Simulation summary

* TiPtAuCu (I-4m2), neutral missing Au atom, 32 atoms per supercell, pure elements as reference: vdW-DF (remark: doubtful: it includes the strain energy of another functional's geometry) formation energy 0.50 eV